Simulation summary

compound & symmetry & system & functional & remark & result \\
\hline
α-cristobalite SiO$_2$(101) surface with 4.9 single silanol groups per nm² & - & band of the O-H stretch of weakly hydrogen-bonded OH bonded to Si (the lower in wavenumber of 2 such; 3 modes per cell) at the reacting site before the step O-SiMe3* + Al2Me6 → O-Al2Me5* + SiMe4 (earlier: SiMe3(NMe2) binds at O-H and loses NMe2 as HNMe2), 1.6 nm² cell & r²SCAN+rVV10 & - & mean length of the stretching bonds 0.968 Å; Cartesian force constant between the bond's two atoms (along the bond) 47.0 eV/Å²; hydrogen-bond length from H to O 2.31 Å \\
monoclinic HfO2 & P21/c & La on Hf's site next to W on Hf's site, charge -1, spin 1, about C1 symmetry, nucleus: W with 7 O at 1.97 to 2.21 Å, part of the defect and with the most spin & PBEsol on HSE06 geometries & transition-metal guests' couplings missed their lab check; much of the isotropic part may be the PAW potential's error; the PAW potential made test molecules' isotropic parts too large; the orbital term is left out, and may be large; the isotropic part lacks core polarization & isotropic ¹⁸³W hyperfine coupling a -109 MHz \\
RhCl(PF3)2 on O-precovered Rh(111) (10.2 O/nm²) & - & supercell area of 1.57 nm² & rev-vdW-DF2 & this method missed its lab check on clean surfaces & adsorption energy (negative if bound) -2.31 eV \\
β-Si$_3$N$_4$(0001) (NH$_2$: 6.0 nm⁻², NH: 6.0 nm⁻²) & - & band of the symmetric N-H stretch of weakly hydrogen-bonded NH2 bonded to Si (3 modes per cell) at the reacting site before the step N-H* + RuCp2 → N-Ru(C5H5)* + CpH, 1.5 nm² cell & r²SCAN+rVV10 & such values missed their lab check in r2SCAN+rVV10 & harmonic wavenumber (intensity-weighted mean) 3498 cm-1; harmonic wavenumber with D in place of H 2529 cm-1 \\
3C-SiC & F$\bar{4}$3m, No. 216 & substitutional Pt on the Si site, net spin 0 μB at charge +2 and 1 μB at charge +1 & HISS & the same atoms are lower as another defect; such values missed their lab check & vertical emission energy if radiative (electron capture at charge +2) 1.58 eV; vertical photoionization energy (electron release from charge +1) 2.20 eV; vertical emission energy if radiative (hole capture at charge +1) 0.55 eV; vertical photoionization energy (hole release from charge +2) 1.17 eV \\
amorphous phase of In-Ga-Zn-O with 3:1:1 cation stoichiometry & - & O atom (of those within 4 Å) whose 1s level changes most at an O vacancy holding one H (charge +1) & HSE06 ΔSCF on r²SCAN geometries & not checked against measurements; a learned potential made the glass; without the cell's charged background, about 0.2 eV higher per unit of positive charge; some sites include a lasting rearrangement of the glass & core-level O 1s binding-energy shift (relative to its element's mean in the defect-free film, mean over 24 sites) 0.13 eV; core-level O 1s binding-energy shift (relative to its element's mean in the defect-free film, lowest of 24 sites) -0.69 eV; core-level O 1s binding-energy shift (relative to its element's mean in the defect-free film, highest of 24 sites) 1.10 eV; core-level O 1s binding-energy shift (relative to its element's mean in the defect-free film, mean over the 5 sites where it's bonded to 2 In and 2 Zn) 0.03 eV; core-level O 1s binding-energy shift (relative to its element's mean in the defect-free film, mean over the 3 sites where it's bonded to 3 In) -0.39 eV; core-level O 1s binding-energy shift (relative to its element's mean in the defect-free film, mean over the 4 sites where it's bonded to 3 In and 1 Ga) 0.62 eV \\
hydroxylated alpha-Al$_2$O$_3$ (0001) carrying 15.3 × 10¹⁴ bridging OH/cm² & - & band of the skeletal bend at CH bonded to two C (mixed with the C-C stretch of CH bonded to two C; bend of CH bonded to two C; the highest in wavenumber of 4 such; one mode per cell) at the reacting site after the step O-H* + SiPh(OMe)3 → O-SiPh(OMe)2* + MeOH, 1.4 nm² cell & r²SCAN+rVV10 & such values missed their lab check in r2SCAN+rVV10; the product may have lower forms & harmonic wavenumber 1053 cm-1; harmonic wavenumber with D in place of H 856 cm-1 \\
aqueous-phase reaction between S(O)$_2$(OH)(OOH) and SiH(SiH$_3$)(OSiH$_3$)$_2$ forming H$_2$SO$_4$ and SiH(OSiH$_3$)$_3$ & - & undissociated molecules at 1 mol/L in pure water, no explicit solvent & r²SCAN-D4/SMD//B3LYP-D4 & checked against only a few measurements & Gibbs energy of reaction at 25 °C -555.4 kJ/mol \\
Ru(0001)-p(2×2)-O (θ = 1/4, hcp sites) & - & C atom (bonded to 3 H and F) of intact adsorbed CH3F, coverage 0.99 per nm² & RPBE ΔSCF on r²SCAN+rVV10 geometries & not checked against measurements & core-level C 1s binding-energy shift (relative to C bonded to 3 H and F in gaseous CH3F, after adding the adsorbate-free surface's work function) -1.76 eV \\
P-doped ZnO (P63mc, 6.25% of Zn sites substituted, 2.6×10²¹ cm⁻³) & - & periodic array of neutral dopants, at the undoped r2SCAN lattice, site symmetry m, no spin-orbit coupling & LAK on r²SCAN geometries & not checked against measurements & Fermi level above the conduction band edge (undoped host with as many electrons in jellium) 1.746 eV \\
interstitial O near the interface of orthorhombic Hf0.5Zr0.5O2(100) on amorphous Al2O3 & - & 0.6 Å into the orthorhombic Hf0.5Zr0.5O2 from interface 1, bonded to 1 Al + 1 Hf + 1 O + 1 Zr at charge +2, bonded to 1 Al + 1 Hf + 1 Zr at charge -2 & HSE06 & one site in one model; the defect moves or rebonds away from this site; this method missed its lab check; includes rebonding & mass-weighted displacement ΔQ between the charge states (+2/0) 18.5 amu^½ Å \\
Si(100)-(2×1):H with H–Si–Si–H dimers & - & C atom (in C7H9Mn; bonded to H, 2 C and Mn; one of 4 alike) of the adsorbed product of the step Si-H* + Mn(EtCp)2 → Si-Mn(EtCp)* + EtCpH, coverage 0.85 per nm² & PBEsol ΔSCF on r²SCAN+rVV10 geometries & its lab check passed, but had no case like this; the product may have lower forms & core-level C 1s binding energy (from the vacuum level of the adsorbate-free surface, calibrated to one measured line) 289.51 eV \\
Ir(acac) adsorbed on Ir(100) & - & acac: acetylacetonate & rev-vdW-DF2 & this method missed its lab check & formation energy (against Ir(s), CH4(g), H2O(g) and H2(g)) 4.33 eV \\
HfN & Fm-3m & O on N's site at the coherent twin boundary through the cations on (111) & r²SCAN & - & Bader charge of O (on the site nearest the fault plane) -1.51 e; distance from O to its nearest atom (on the site nearest the fault plane) 2.303 Å; Bader charge of O (far from the fault) -1.53 e; distance from O to its nearest atom (far from the fault) 2.358 Å; relaxation volume (far from the fault) 0.7 Å³ \\
zinc-blende BN & - & B vacancy defect, net spin 3 μB at charge 0 and 2 μB at charge -1 & HISS & such values missed their lab check & relaxation energy (charge 0, from the geometry of charge -1) 0.59 eV; Huang Rhys factor (charge 0, from the geometry of charge -1) 5.3; effective phonon energy (charge 0, along the 0/-1 configuration coordinate) 100 meV; relaxation energy (charge -1, from the geometry of charge 0) 0.62 eV; Huang Rhys factor (charge -1, from the geometry of charge 0) 5.2; effective phonon energy (charge -1, along the 0/-1 configuration coordinate) 111 meV \\
WCl$_5$ adsorbed on germanium (100)-(2×1) terminated with one H per dimer atom & - & coverage 0.78 per nm², intact & HSE06-D3//r²SCAN+rVV10 & not checked against measurements & adsorption energy (negative if bound) -1.19 eV \\
formation of Al(GeH$_2$Cl)(CH$_3$)$_2$ from Al(CH$_3$)$_2$Cl and GeH$_2$ via gas-phase insertion & - & - & CCSD(T)//ωB97X-D3(BJ) & the bond is only partly broken in the product & reaction enthalpy at 298 K -109.0 kJ/mol \\
InP & - & substitutional C on the P site complexed with substitutional C on the P site, charge +1, spin 1/2, about Cs symmetry & HSE06 & this charge is never the stable one & net spin on all the C atoms 0.00 electrons; net spin on all the In atoms 0.61 electrons; net spin on all the P atoms 0.39 electrons \\
hydroxylated hexagonal La2O3(0001), with 10.0 OH per nm² & - & surface O atom (bonded to H and 2 La, and to Ti of the adsorbate; level with the adsorbate-free surface's top heavy atom; one of 2 alike) beside the adsorbed product of the step O-H* + TiCl4 → O-TiCl3* + HCl, coverage 0.83 per nm² & r²SCAN on r²SCAN+rVV10 geometries & one of several forms of this termination; the surface is metastable, as it has a lower form; the product may have lower forms & Bader charge of O (ground state) -1.30 e; range of the initial-state O 1s shifts over the like atoms (highest less lowest) 0.13 eV \\
amorphous In-Ga-Zn oxide (In:Ga:Zn = 1:3:6) & - & Zn atom (bonded to 3 O and 1 H; to 5 O without the defect; 1.70 Å from the defect) at interstitial H (charge -1; as H on metal; nearest metals Zn at 1.7 Å, Zn at 1.7 Å, Ga at 2.9 Å, Zn at 3.1 Å and Ga at 3.4 Å) & LAK on r²SCAN geometries & such values missed their lab check; a learned potential made the glass; usually not the lowest form at this charge & quadrupole coupling C_Q of ⁶⁷Zn -22.0 MHz \\
initially bare Au(111), after adsorbing 10.3 Cl per nm² & - & reaction Cl(g) → Cl(surface), 0.87 nm² cell & RPBE//r²SCAN+rVV10 & r2SCAN+rVV10 missed its lab check; a rebuilt layer, which a real surface needn't reach & mean reaction energy (from zero up to this coverage) -1.70 eV \\
Pd in place of one Si atom 0.6 Å below the Ni-terminated δ-Ni2Si(100) surface & - & axes b < a < c & rev-vdW-DF2 & this method missed its lab check on pure metals; the clean slab may be magnetic & substitution energy (Pd taken from solid Pd, Si returned to solid Si) 2.18 eV \\
wurtzite GaN with 16.7% Ca and 16.7% Si on the cation sublattice & - & (0001) film at -2% biaxial strain, one quasi-random Ga32Ca8Si8N48 cell, lowest unconstrained path found for polarization reversal in 48 formula units & r²SCAN+rVV10 & not checked against measurements & switching barrier 85.8 meV per formula unit \\
HfF$_4$($\bar{1}$11) slab & - & reaction HfH* + 3 F* → Hf vacancy + HfHF3(g) at a top Hf atom (originally bonded to 6 F), 1.78 nm² cell & RPBE//r²SCAN+rVV10 & not checked against measurements & desorption energy of the etch product 1.46 eV \\